Computed values

When the dissociation of adsorbed Co(CO)3(NO) into adsorbed Co(CO)3 and NO on the Al/Co-terminated CoAl(110) surface bearing 3.3 C2H5 per nm² (0.91 nm² surface supercell) is calculated with harmonic transition-state theory on r2SCAN+rVV10//rev-vdW-DF2 (remark: the same calculation in rev-vdW-DF2 missed its lab check on clean surfaces' barriers; the barrier may be too high, as the path starts above the reactants' lowest state; the energy of spin polarization is rev-vdW-DF2's; the program warned about an electronic state; the slab's lower magnetic state isn't used; may be too fast, as any rise to the separated fragments isn't counted), the log10 of the reaction probability per collision from the gas (300 °C, if the layer doesn't block it) is 0.0.

When the dissociation of adsorbed CH3CH(CH3)OH into adsorbed CH3CH(CH3)O and H on I-precovered Mo(110) (5.3 I atoms per nm²) (1.12 nm² surface supercell) is calculated with harmonic transition-state theory on rev-vdW-DF2 (remark: this method missed its lab check on clean surfaces' barriers; any barrier to entering the layer is left out; may be too fast, as any rise to the separated fragments isn't counted), the log10 of the reaction probability per collision from the gas (300 °C, if the layer doesn't block it) is -1.3.

We ran harmonic transition-state theory on r2SCAN+rVV10//rev-vdW-DF2 on the reaction Rh(C2H4)2(acac)* → Rh(CH3C(O)CHC(CH2)O)(C2H4)2* + H* on Rh(111) precovered with 10.2 H per nm² (1.57 nm² cell, acac: acetylacetonate) (remark: the same calculation in rev-vdW-DF2 missed its lab check on clean surfaces' barriers; any barrier to entering the layer is left out; the slab's lower magnetic state isn't used; may be too fast, as any rise to the separated fragments isn't counted) and found that its log10 of the reaction probability per collision from the gas (300 °C, if the layer doesn't block it) is 0.0.

When the reaction O2* → 2 O* on Ir(211) precovered with 1.6 (Cp) per nm² (1.82 nm² cell) is calculated with harmonic transition-state theory on rev-vdW-DF2 (remark: this method missed its lab check on clean surfaces' barriers; any barrier to entering the layer is left out), the log10 of the reaction probability per collision from the gas (300 °C, if the layer doesn't block it) is 0.0.